* VMnFeGa in P-43m: DFT-PBEsol density of states N(E) averaged over approximately E$_F$ ± 0.4 eV 0.716 states/eV per atom, electron spin polarization in an energy window around E$_F$ -53.92 %, largest single-site spin moment (m$_{max}$) 0.971 Bohr magnetons
* ordered Sr$_{0.5}$Ca$_{0.5}$NbO$_3$ in Pmn2$_1$, +2.25% [010] uniaxial strain: DFT (r2SCAN) density of states N(E) averaged over approximately E$_F$ ± 0.4 eV 0.304 states/eV per atom, strain energy 3.304 meV per atom, axial stress under uniaxial loading (tensile positive) 3.972 GPa
* Ga$_2$AlNAs$_2$ in P3m1: vdW-DF2 density of states N(E) averaged over approximately E$_F$ ± 0.4 eV 0.120 states/eV per atom
* Ni$_2$SnBi in P3m1: DFT-PBEsol density of states N(E) averaged over approximately E$_F$ ± 0.4 eV 0.539 states/eV per atom
* ordered Sn$_2$CdS$_{1.5}$Te$_{1.5}$ in P3m1, cell parameters taken from Sn$_4$Ge$_2$S$_3$Te$_3$: DFT (LDA) density of states N(E) averaged over approximately E$_F$ ± 0.4 eV 0.185 states/eV per atom
* Y2Cu4Bi5 in I4/mmm: hybrid DFT (HSE06) density of states N(E) averaged over approximately E$_F$ ± 0.4 eV 0.286 states/eV per atom
* W$_5$Mo$_7$ in P2/m, +2% biaxial (001) strain at constant perpendicular cell length: MS2 (remark: doubtful) density of states N(E) averaged over approximately E$_F$ ± 0.4 eV 0.542 states/eV per atom
* InB5N4P2 in P-6m2: rSCAN density of states N(E) averaged over approximately E$_F$ ± 0.4 eV 0.131 states/eV per atom
* TaO in I-4m2: rSCAN density of states N(E) averaged over approximately E$_F$ ± 0.4 eV 0.611 states/eV per atom
* Mg$_3$Pb$_3$Cu$_4$In$_4$ in C2/m, ordered, space group C2/m, 100% unlike pairs: DFT-PBEsol density of states N(E) averaged over approximately E$_F$ ± 0.4 eV 0.355 states/eV per atom
* Ti7C2N5 in C2/m, at 12 GPa: TPSS density of states N(E) averaged over approximately E$_F$ ± 0.4 eV 0.357 states/eV per atom
* Ga$_6$AlAsSb$_6$ in R3m, -2% isotropic strain within the (0001) plane: DFT-PBEsol density of states N(E) averaged over approximately E$_F$ ± 0.4 eV 0.046 states/eV per atom, strain energy 9.018 meV per atom, average in-plane stress (tensile positive) -2.589 GPa
* Pd3Ni3Ag2AuSn6 in R3, -1% biaxial strain in the (10-10) plane: hybrid DFT (HSE06) density of states N(E) averaged over approximately E$_F$ ± 0.4 eV 0.271 states/eV per atom, strain energy 1.757 meV per atom, average in-plane stress (tensile positive) -1.839 GPa
* Cu$_3$Co$_4$Ni$_5$ in Pmm2, at 10 gigapascals: AM05 density of states N(E) averaged over approximately E$_F$ ± 0.4 eV 1.322 states/eV per atom, electron spin polarization in an energy window around E$_F$ -61.09 %, largest single-site spin moment (m$_{max}$) 1.621 Bohr magnetons
* HfTi$_2$PdNi$_3$P$_4$ in Pm, +2% isotropic strain within the (001) plane: MGGAC density of states N(E) averaged over approximately E$_F$ ± 0.4 eV 0.343 states/eV per atom
* AuIn$_2$ in Pnma, -3% isotropic strain within the (001) plane: DFT (r2SCAN) density of states N(E) averaged over approximately E$_F$ ± 0.4 eV 0.341 states/eV per atom, average in-plane stress (tensile positive) -1.844 GPa
* CaAg$_2$Se$_4$ in I4$_1$/a, at 1 gigapascals: DFT (r2SCAN) density of states N(E) averaged over approximately E$_F$ ± 0.4 eV 0.287 states/eV per atom
* BaPb$_2$Ag$_3$O$_6$ in C2/m: SOGGA density of states N(E) averaged over approximately E$_F$ ± 0.4 eV 0.320 states/eV per atom
* AuSbAs in P2$_1$3, at 2 gigapascals: PBEsol+SOC density of states N(E) averaged over approximately E$_F$ ± 0.4 eV 0.392 states/eV per atom
* Al$_3$B$_4$N$_6$As in R3m, -0.8% isotropic strain within the (0001) plane: DFT (r2SCAN) density of states N(E) averaged over approximately E$_F$ ± 0.4 eV 0.054 states/eV per atom, strain energy 1.898 meV per atom, average in-plane stress (tensile positive) -3.711 GPa
* TiWNi2Si2 in P21/m, at 10 GPa: vdW-DF3-opt2 density of states N(E) averaged over approximately E$_F$ ± 0.4 eV 0.605 states/eV per atom
* NaLiBa2Nb4O12 in I4/mmm, at 6 GPa: DFT (r2SCAN) density of states N(E) averaged over approximately E$_F$ ± 0.4 eV 0.175 states/eV per atom
* Co3Si in Pm-3m, spins ferromagnetic: PBEsol+SOC density of states N(E) averaged over approximately E$_F$ ± 0.4 eV 1.485 states/eV per atom, largest single-site spin moment (m$_{max}$) 0.355 Bohr magnetons, maximum on-site orbital magnetic moment (absolute value) 0.026 Bohr magnetons
* ordered Zr$_4$CuAs$_{0.5}$P$_{0.5}$ in P4/m, at 20 gigapascals: AM05 density of states N(E) averaged over approximately E$_F$ ± 0.4 eV 0.792 states/eV per atom
* ordered Ta$_{1.25}$Nb$_{0.75}$MnIn in I4mm, at 7.5 gigapascals: DFT-PBEsol density of states N(E) averaged over approximately E$_F$ ± 0.4 eV 0.696 states/eV per atom
* Ta$_6$TiV$_3$Ag$_2$ in I4mm: DFT-PBEsol density of states N(E) averaged over approximately E$_F$ ± 0.4 eV 1.151 states/eV per atom
* Hf$_4$Pd$_2$AgAu$_5$ in I4mm, ordered, space group I4mm, 40% unlike pairs: vdW-DF density of states N(E) averaged over approximately E$_F$ ± 0.4 eV 0.359 states/eV per atom
* GaSb$_5$ in C2/c, at 6 gigapascals: DFT (LDA) density of states N(E) averaged over approximately E$_F$ ± 0.4 eV 0.486 states/eV per atom
* InAl$_2$NAs$_2$ in P3m1: r²SCAN-L density of states N(E) averaged over approximately E$_F$ ± 0.4 eV 0.104 states/eV per atom
* Sc$_7$Ni$_2$Te$_2$ in Imm2: optB88-vdW density of states N(E) averaged over approximately E$_F$ ± 0.4 eV 0.970 states/eV per atom
* TiCoSi in Pnma: LDA (VWN) density of states N(E) averaged over approximately E$_F$ ± 0.4 eV 0.769 states/eV per atom
* TaNbCo in P4/nbm: r²SCAN+rVV10 density of states N(E) averaged over approximately E$_F$ ± 0.4 eV 0.889 states/eV per atom